First-principles data

compound & case & theory & remark & average bond length d_avg of O coordinated to 2 metal atoms at the surface with higher E_vac [Å] & mean QTAIM charge of O coordinated by 2 cations at the surface with the higher vacuum level [e] & average bond length d_avg of O coordinated to 3 metal atoms at the surface with higher E_vac [Å] & mean QTAIM charge of O coordinated by 3 cations at the surface with the higher vacuum level [e] \\
\hline
free-standing (010) slab of polar orthorhombic (Pca21) ZrO2 with 3 cation layers & polar axis [001], no adsorbates & r2SCAN+rVV10 & not checked against measurements; it may have no barrier to the lower form; only metastable & 1.97 & -1.21 & 2.20 & -1.36 \\